DFT results

| crystal | system | method | remark | 0 K bond dissociation energy [eV] |
|---|---|---|---|---|
| unimolecular decomposition of GeCl3(NSi2H6)(g) to GeCl2(NSi2H6)(g) and Cl(g) | - | ωB97M-V//ωB97X-D3(BJ) | not checked against measurements | 3.89 |
| gas-phase dissociation SiCl2(NHtBu) → SiCl(NHtBu) + Cl | - | ωB97M-V//ωB97X-D3(BJ) | not checked against measurements | 2.58 |
| gas-phase dissociation Fe(CO)3(CNMe) → Fe(CO)2(CNMe) + CO | CNMe: methyl isocyanide | B2GP-PLYP-D3(BJ)//ωB97X-D3(BJ) | not checked against measurements; a ground state's spin is unsure; spin-contaminated; an electronic state is unsure | 2.15 |
| gas-phase dissociation ZrCl3(acac) → ZrCl3 + acac | acac: acetylacetonato | PBE0-D3(BJ)//ωB97X-D3(BJ) | not checked against measurements | 5.07 |
| loss of OAc from Pt(OAc)2 to give Pt(OAc) in the gas phase | - | r2SCAN-D4//ωB97X-D3(BJ) | not checked against measurements | 4.73 |
| loss of NH2 from TaF3(NH2) to give TaF3 in the gas phase | - | CCSD(T)//ωB97X-D3(BJ) | not checked against measurements | 3.60 |
| gas-phase dissociation ZnEt2(OH2) → ZnEt(OH2) + C2H5 | - | B2GP-PLYP-D3(BJ)//ωB97X-D3(BJ) | not checked against measurements | 2.84 |
| gas-phase dissociation WOF4(OMe2) → WOF4 + Me2O | - | ωB97M-V//ωB97X-D3(BJ) | not checked against measurements | 0.93 |
| gas-phase dissociation Hdmamp → (CH3)2NCH2C(CH3)2 + OH | parent molecule: 1-dimethylamino-2-methyl-2-propanol | r2SCAN-D4//ωB97X-D3(BJ) | not checked against measurements | 3.71 |
| gas-phase dissociation Ta(O)Me3 → TaMe3 + O | - | r2SCAN-D4//ωB97X-D3(BJ) | not checked against measurements; a ground state's spin is unsure | 8.75 |
| gas-phase dissociation Ni(CO)2(py) → Ni(CO)2 + pyridine | py: pyridine | ωB97M-V//ωB97X-D3(BJ) | not checked against measurements | 1.00 |
| gas-phase dissociation SnMe(OH) → SnMe + OH | - | CCSD(T)//ωB97X-D3(BJ) | not checked against measurements | 3.98 |
| gas-phase dissociation Zr(OMe)4(OH2) → Zr(OMe)4 + H2O | - | r2SCAN-D4//ωB97X-D3(BJ) | not checked against measurements | 0.42 |
| unimolecular decomposition of TeF4(g) to TeF3(g) and F(g) | - | CCSD(T)//ωB97X-D3(BJ) | not checked against measurements | 4.52 |
| the gas-phase dissociation FeCl2(CO)2 → FeCl(CO)2 + Cl | - | r2SCAN-D4//ωB97X-D3(BJ) | not checked against measurements; a ground state's spin is unsure | 3.10 |
| unimolecular decomposition of RhCl2Br(g) to RhClBr(g) and Cl(g) | - | r2SCAN-D4//ωB97X-D3(BJ) | not checked against measurements; a ground state's spin is unsure | 2.38 |
| gas-phase dissociation InMe2(iBu) → InMe(iBu) + CH3 | - | r2SCAN-D4//ωB97X-D3(BJ) | not checked against measurements | 2.43 |
| gas-phase dissociation InH(OEt) → InH + OEt | - | r2SCAN-D4//ωB97X-D3(BJ) | not checked against measurements; a structure keeps a stray imaginary mode | 1.87 |
| loss of CO from Mo(CO)2(NH3) to give Mo(CO)(NH3) in the gas phase | - | PBE0-D3(BJ)//ωB97X-D3(BJ) | not checked against measurements; a ground state's spin is unsure | 1.94 |
| gas-phase dissociation HfCl(NMe2)2 → HfCl(NMe2) + NMe2 | - | ωB97M-V//ωB97X-D3(BJ) | not checked against measurements; the spin-orbit correction may lower a closed shell slightly too much | 3.79 |
| gas-phase dissociation Rh(Me-amd)(C2H4) → Rh(C2H4) + Me-amd | Me-amd: N,N'-dimethylacetamidinato | r2SCAN-D4//ωB97X-D3(BJ) | not checked against measurements | 3.16 |
| gas-phase dissociation ZnCp2 → ZnCp + Cp | - | ωB97M-V//ωB97X-D3(BJ) | not checked against measurements | 2.50 |
| loss of C2H4 from NiCl2(C2H4) to give NiCl2 in the gas phase | - | PBE0-D3(BJ)//ωB97X-D3(BJ) | not checked against measurements | 0.62 |
| gas-phase dissociation SiF(NMe2)2 → SiF(NMe2) + NMe2 | - | B2GP-PLYP-D3(BJ)//ωB97X-D3(BJ) | not checked against measurements | 1.91 |